DFT results

We ran PET-OMat-S (machine-learned potential) on Be substituting for Cu in L12 AuCu3 (space group Pm-3m) (1 in 24) and found that its ΔE_sub is 0.04 eV.